{"formula": "zinc-blende AlAs", "sg": "F-43m", "case": "Co on Al's site, charge -1, 3 unpaired electrons, no free-carrier scattering, 1e20 defects/cm³", "xc": "HSE06 (partly with r2SCAN force constants) + T-matrix and Boltzmann transport", "remark": "the same calculation in r2SCAN missed its lab check on dopants that give free carriers; leaves out scattering by the defect's spin or reorientation", "mean phonon-defect scattering rate τ⁻¹ at 0.5 THz from the mass perturbation VM alone [ns⁻¹]": 0.0029, "mean phonon-defect scattering rate τ⁻¹ at 1 THz from the mass perturbation VM alone [ns⁻¹]": 0.056, "mean phonon-defect scattering rate τ⁻¹ at 1.5 THz from the mass perturbation VM alone [ns⁻¹]": 0.39, "mean phonon-defect scattering rate τ⁻¹ at 2 THz from the mass perturbation VM alone [ns⁻¹]": 2.3, "mean phonon-defect scattering rate τ⁻¹ at 3 THz from the mass perturbation VM alone [ns⁻¹]": 15, "mean phonon-defect scattering rate τ⁻¹ at 4 THz from the mass perturbation VM alone [ns⁻¹]": 9.0}